crystal & space group & system & functional & remark & result \\
\hline
Sc$_{3}$Rh$_{2}$PdGa$_{3}$ & P-62m, No. 189 & (10-10) face, film thickness 6.2 Å & DFT (PBEsol) & - & E$_{surf}$ 1.84 J/m² \\
Ti$_{2}$Pt$_{3}$Se$_{10}$ & C2/m, No. 12 & ultrathin sheet, layer number N = 1 & EV93 & - & ionization potential 4.79 eV \\
FrRuF$_{6}$ & R-3m, No. 166 & (11-20) face, film thickness 12.2 Å & r2SCAN meta-GGA & - & highest spin moment of any atom 1.836 Bohr magnetons \\
titanium orthosilicate & P-42$_{1}$m, No. 113 & neutral antisite Ti on the Si sublattice, 48-atom supercell, referenced to the pure elements & r2SCAN meta-GGA & - & defect formation energy -1.45 eV \\
IrAsTe & P2$_{1}$3, No. 198 & - & HSE06 hybrid DFT & - & V/N 19.5 Å³ per atom \\
thulium disilicate & C2/m, No. 12 & - & TASK & not the ground state & highest spin moment of any atom 1.874 Bohr magnetons \\
K$_{3}$TiNb$_{2}$O$_{9}$ & P-3m1, No. 164 & - & HSE06 hybrid DFT & - & DOS near E$_{F}$ (about ±0.4 eV) 0.325 states/eV per atom \\
K3YCl6 & R-3 & I substituting for Cl, 1 in 18 & M06-2X & - & calculated widest band gap in the vicinity of the Fermi level 7.605 eV; calculated HOMO-LUMO energy gap ΔE$_{HL}$ 7.605 eV \\
MgPbSe2 & R3m & (11-20) surface, 6.0 Å film & DFT (PBEsol) & - & electron affinity (EA) 3.54 eV \\
Pd2AuCu3 & P4/mmm & (110) surface, 4.3 Å film & HSE12s & doubtful: it includes the strain energy of another functional's geometry & E$_{surf}$ 1.22 J/m² \\
NiZnAs & P4/nmm, No. 129 & neutral Ni interstitial, supercell size: 24 atoms & HSEsol & - & DOS near E$_{F}$ (about ±0.4 eV) 0.302 states/eV per atom \\
TaMo$_{15}$ & Pm-3m, No. 221 & neutral Mo monovacancy (site 3 of 4), supercell size: 32 atoms & r2SCAN meta-GGA & - & average outward displacement of the defect's nearest neighbors -0.008 angstrom; largest displacement of a host atom 0.032 angstrom \\
Ta2Nb5 & R-3m & - & vdW-DF3-opt2 & - & V/N 17.8 Å³ per atom \\
TaW$_{2}$ & I4/mmm, No. 139 & neutral N interstitial, 27-atom cell, W-rich growth conditions & HSE06 hybrid DFT & doubtful: it includes the strain energy of another functional's geometry & defect formation energy -1.50 eV \\
Al$_{5}$P$_{2}$AsSb$_{2}$ & Cm, No. 8 & neutral antisite P on the Al sublattice (next to 1 P and 3 Sb), supercell size: 30 atoms & DFT (PBEsol) & doubtful & net spin magnetic moment per cell 0.118 Bohr magnetons; highest spin moment of any atom 0.018 Bohr magnetons \\
MgLa2GeO6 & R-3 & Li substituting for Mg, 1 in 7 & r2SCAN meta-GGA & - & lattice parameter a 5.524 angstrom; lattice parameter c 13.31 angstrom; ⟨d⟩ from the doped site to its 6 NNs 2.071 angstrom; relative variation of the volume per atom -0.033 % \\